Calculated properties

According to r2SCAN+rVV10, the reaction N-H* + MoCl5 → N-MoCl4* + HCl at a full inhibitor layer of hexafluoroacetylacetone (enol) (bound by Hhfac + NH2* → C5HO2F6* + NH3; 1.7 per nm²) on amorphous Si₃N₄ with surface densities of 4.3 NH₂ and 4.3 NH per nm² (1.16 nm² surface unit cell) (remark: one patch of a glass that a learned potential made; the slab has a lower form) has a length of the reacting Mo–N bond in the transition-state structure of 2.00 Å, a shorter reacting N-H distance at the transition state of 1.31 Å, a longer forming-or-breaking N-H distance at the TS of 3.54 Å, a length of the reacting Mo–Cl bond in the transition-state structure of 3.80 Å and a length of the reacting H–Cl bond in the transition-state structure of 1.55 Å.